Calculated properties

[PW6B95-D3(BJ)//ωB97X-D3(BJ)] gas-phase silylation Rh(hfac)(CO)2 + SiHCl3 → Rh(SiCl3)(CO)2 + Hhfac, Hhfac: hexafluoroacetylacetone (enol), hfac: hexafluoroacetylacetonate (remark: not checked against measurements): transition-state enthalpy at 298 K (relative to the separated reactants, singlet path, step 1 of 2) = 61.7 kJ/mol
[PBE0-D3(BJ)//ωB97X-D3(BJ) (ωB97X-V for some structures)] formation of W(GeH2F)F5 from WF6 and GeH2 via gas-phase insertion (remark: the same calculation in ωB97M-V missed its lab check on activation energies): transition-state enthalpy at 298 K (relative to the separated reactants, singlet path, step 2 of 2) = -62.7 kJ/mol
[ωB97M-V//ωB97X-D3(BJ)] protonolysis reaction RhF6(g) + CH3CH2OH(g) → Rh(CH3CH2O)F5(g) + HF(g) (remark: this method missed its lab check on activation energies; spin-contaminated): transition-state enthalpy at 298 K (relative to the separated reactants, doublet path, step 2 of 2) = 2.4 kJ/mol
[r2SCAN-D4//ωB97X-D3(BJ)] gas-phase silylation reaction IrCl(CO)3 + SiHCl3 → Ir(SiCl3)(CO)3 + HCl (remark: not checked against measurements): transition-state enthalpy at 298 K (relative to the separated reactants, singlet path, step 2 of 2) = 30.9 kJ/mol
[PBE0-D3(BJ)//ωB97X-D3(BJ)] gas-phase ligand exchange Sc(Me-amd)Cp2 + SiH2Cl2 → ScCp2Cl + SiH2ClN(C(CH3)(NCH3))(CH3), Me-amd: N,N'-dimethylacetamidinate (remark: not checked against measurements): transition-state enthalpy at 298 K (relative to the separated reactants, singlet path, step 1 of 2) = -12.9 kJ/mol
[r2SCAN-D4//ωB97X-D3(BJ)] protonolysis reaction IrF6(g) + PH3(g) → Ir(PH2)F5(g) + HF(g) (remark: the same calculation in ωB97M-V missed its lab check on activation energies; strong spin-orbit coupling is left out): transition-state enthalpy at 298 K (relative to the separated reactants, quartet path, step 2 of 2) = 71.5 kJ/mol
[ωB97M-V//ωB97X-D3(BJ)] gas-phase addition MoO2(acac)2 + BH3 → MoH(O)(BH2O)(acac)2, acac: acetylacetonate (remark: not checked against measurements): transition-state enthalpy at 298 K (relative to the separated reactants, singlet path, step 2 of 2) = -50.7 kJ/mol
[ωB97M-V//ωB97X-D3(BJ)] vapor-phase conversion of RuOF4 and Al(CH3)2Cl into RuOClF3 and Al(CH3)2F by exchange of ligands (remark: not checked against measurements): transition-state enthalpy at 298 K (relative to the separated reactants, singlet path, step 2 of 2) = -84.8 kJ/mol
[PW6B95-D3(BJ)//ωB97X-D3(BJ)] the gas-phase ligand exchange Ir(acac)3 + BH3 → IrH(acac)2 + BH2OC(CH3)(CHC(CH3)(O)), acac: acetylacetonate (remark: not checked against measurements): transition-state enthalpy at 298 K (relative to the separated reactants, singlet path, step 2 of 2) = -43.5 kJ/mol
[PW6B95-D3(BJ)//ωB97X-D3(BJ)] formation of CuOI and N2 from CuI and N2O by gas-phase O-atom transfer (remark: the same calculation in ωB97M-V missed its lab check on activation energies; a far lower saddle may exist): transition-state enthalpy at 298 K (relative to the separated reactants, triplet path, step 2 of 2) = 149.6 kJ/mol
[r2SCAN-D4//ωB97X-D3(BJ)] the gas-phase silylation Pt(CH3)2(cod) + SiH2Cl2 → Pt(SiHCl2)(CH3)(cod) + CH4, cod: 1,5-cyclooctadiene (remark: not checked against measurements): transition-state enthalpy at 298 K (relative to the separated reactants, singlet path, step 2 of 2) = 36.3 kJ/mol
[PBE0-D3(BJ)//ωB97X-D3(BJ)] gas-phase ligand exchange NiCp(NO) + AlH3 → NiH(NO) + AlH2Cp (remark: not checked against measurements; spin-contaminated): transition-state enthalpy at 298 K (relative to the separated reactants, singlet path, step 1 of 2) = -20.4 kJ/mol
[r2SCAN-D4//ωB97X-D3(BJ)] gas-phase SiH2Cl2 activation by IrCl3 through oxidative addition to yield IrH(SiHCl2)Cl3 (remark: the same calculation in ωB97M-V missed its lab check on activation energies; strong spin-orbit coupling is left out): transition-state enthalpy at 298 K (relative to the separated reactants, triplet path, step 1 of 2) = -29.6 kJ/mol
[PBE0-D3(BJ)//ωB97X-D3(BJ)] gas-phase reaction Ru(cyclo[CHCHCHCHN])(EtCp) + Si(NH2)4 → Ru(cyclo[CHCHCHCHN])(NH2) + Si(NH2)3(cyclo[C(CH2CH3)CHCHCHCH]), second reactant: a molecular model of an amino group; surface modeled: silicon nitride (remark: not checked against measurements): transition-state enthalpy at 298 K (relative to the separated reactants, singlet path, step 2 of 2) = 223.5 kJ/mol
[r2SCAN-D4//ωB97X-D3(BJ)] the gas-phase ligand exchange Ir(Me-amd)(CO)2 + SiH3N(CH3)2 → Ir(N(CH3)2)(CO)2 + SiH3N(C(CH3)(NCH3))(CH3), Me-amd: N,N'-dimethylacetamidinate (remark: not checked against measurements; a far lower saddle may exist): transition-state enthalpy at 298 K (relative to the separated reactants, singlet path, step 2 of 2) = 63.9 kJ/mol
[ωB97M-V//ωB97X-D3(BJ)] gas-phase ligand exchange Sc(Me-amd)Cp2 + Si2H6 → ScHCp2 + CH3NC(CH3)N(CH3)SiH2SiH3, Me-amd: N,N'-dimethylacetamidinate (remark: not checked against measurements): transition-state enthalpy at 298 K (relative to the separated reactants, singlet path, step 2 of 2) = 58.5 kJ/mol
[ωB97M-V//ωB97X-D3(BJ)] gas-phase ligand exchange MoCp2Cl2 + AlH3 → MoHCpCl2 + AlH2Cp (remark: not checked against measurements): transition-state enthalpy at 298 K (relative to the separated reactants, singlet path, step 2 of 2) = -11.6 kJ/mol
[r2SCAN-D4//ωB97X-D3(BJ)] gas-phase protolysis SiH(N(CH3)2)3 + HI → SiHI(N(CH3)2)2 + HN(CH3)2 (remark: the same calculation in ωB97M-V missed its lab check on activation energies): transition-state enthalpy at 298 K (relative to the separated reactants, singlet path, step 2 of 2) = -19.5 kJ/mol
[r2SCAN-D4//ωB97X-D3(BJ)] the gas-phase silylation IrCl3 + SiH2Cl2 → Ir(SiHCl2)Cl2 + HCl (remark: not checked against measurements; strong spin-orbit coupling is left out): transition-state enthalpy at 298 K (relative to the separated reactants, triplet path, step 1 of 2) = -110.2 kJ/mol
[ωB97M-V//ωB97X-D3(BJ)] gas-phase ligand exchange Ru(acac)3 + BH3 → RuH(acac)2 + BH2OC(CH3)(CHC(CH3)(O)), acac: acetylacetonate (remark: not checked against measurements): transition-state enthalpy at 298 K (relative to the separated reactants, doublet path, step 2 of 2) = -19.3 kJ/mol
[r2SCAN-D4//ωB97X-D3(BJ)] gas-phase reaction Ti(N(CH3)2)4 + SiH3NHSiH3 → Ti(N(SiH3)2)(N(CH3)2)3 + HN(CH3)2, second reactant: a molecular model of an imide bridge; surface modeled: silicon nitride (remark: not checked against measurements; one step's saddle wasn't found in DFT): transition-state enthalpy at 298 K (relative to the separated reactants, singlet path, step 2 of 2) = 21.9 kJ/mol
[PW6B95-D3(BJ)//ωB97X-D3(BJ)] gas-phase H2 activation by Mo(CH2CHCHCH2)2 through oxidative addition to yield MoH2(CH2CHCHCH2)2 (remark: the same calculation in ωB97M-V missed its lab check on activation energies; a lower saddle may exist): transition-state enthalpy at 298 K (relative to the separated reactants, triplet path, step 2 of 2) = 16.7 kJ/mol
[PW6B95-D3(BJ)//ωB97X-D3(BJ)] vapor-phase conversion of RuHCl3 and BH3 into RuH2Cl2 and BH2Cl by exchange of ligands (remark: not checked against measurements; a ground state's spin is unsure; one step's saddle wasn't found in DFT): transition-state enthalpy at 298 K (relative to the separated reactants, triplet path, step 2 of 2) = -98.9 kJ/mol
[ωB97M-V//ωB97X-D3(BJ)] gas-phase CH4 activation by Ru(CH2CHCH2)2 through oxidative addition to yield RuH(CH2CHCH2)2(CH3) (remark: this method missed its lab check on activation energies): transition-state enthalpy at 298 K (relative to the separated reactants, singlet path, step 2 of 2) = 27.0 kJ/mol
[PBE0-D3(BJ)//ωB97X-D3(BJ)] formation of Nb(GeH2F)F4 from NbF5 and GeH2 via gas-phase insertion (remark: the same calculation in ωB97M-V missed its lab check on activation energies): transition-state enthalpy at 298 K (relative to the separated reactants, singlet path, step 2 of 2) = -79.9 kJ/mol
[ωB97M-V//ωB97X-D3(BJ)] vapor-phase conversion of PtHCl(CO)2 and SiH4 into PtH2(CO)2 and SiH3Cl by exchange of ligands (remark: not checked against measurements): transition-state enthalpy at 298 K (relative to the separated reactants, singlet path, step 1 of 2) = 62.2 kJ/mol
[r2SCAN-D4//ωB97X-D3(BJ)] HfI4 + (CH3)2NNH2 → Hf(CH3N(CH3)NH)I3 + HI (protonolysis, gas phase) (remark: the same calculation in ωB97M-V missed its lab check on activation energies): transition-state enthalpy at 298 K (relative to the separated reactants, singlet path, step 1 of 2) = -1.0 kJ/mol
[PW6B95-D3(BJ)//ωB97X-D3(BJ)] formation of VO(SiCl3)Cl2 from VOCl3 and SiCl2 via gas-phase insertion (remark: the same calculation in ωB97M-V missed its lab check on activation energies; part of the path wasn't followed, so the barrier may be higher): transition-state enthalpy at 298 K (relative to the separated reactants, singlet path) = -6.1 kJ/mol
[PW6B95-D3(BJ)//ωB97X-D3(BJ)] gas-phase abstraction Ir(acac)(CO)2 + O → Ir(CH3C(O)CHC(CH2)O)(CO)2 + OH, acac: acetylacetonate (remark: the same calculation in ωB97M-V missed its lab check on activation energies): transition-state enthalpy at 298 K (relative to the separated reactants, triplet path, step 1 of 2) = 8.5 kJ/mol
[PW6B95-D3(BJ)//ωB97X-D3(BJ)] the gas-phase silylation Ta(N(CH3)2)5 + SiH2Cl2 → Ta(N(CH3)2)4(SiHCl2) + HN(CH3)2 (remark: not checked against measurements): transition-state enthalpy at 298 K (relative to the separated reactants, singlet path, step 1 of 2) = 65.9 kJ/mol
[PW6B95-D3(BJ)//ωB97X-D3(BJ)] gas-phase reaction CoCp(CO)2 + Si(OCH3)(OSiH3)3 → Co(CH3O)(CO)2 + Si(OSiH3)3(cyclo[CHCHCHCHCH]), second reactant: a molecular model of a methoxy group; surface modeled: silica (remark: not checked against measurements): transition-state enthalpy at 298 K (relative to the separated reactants, singlet path, step 2 of 2) = 230.7 kJ/mol
[PW6B95-D3(BJ)//ωB97X-D3(BJ)] gas-phase reaction Ru(EtCp)(dmpd) + Si(NH2)4 → Ru(EtCp)(NH2) + Si(NH2)3(CH(C(CH2)(CH3))2), second reactant: a molecular model of an amino group; surface modeled: silicon nitride; dmpd: 2,4-dimethylpentadienyl (remark: not checked against measurements; another of the model's groups binds in the highest saddle, which may lie too low): transition-state enthalpy at 298 K (relative to the separated reactants, singlet path, step 2 of 2) = 203.2 kJ/mol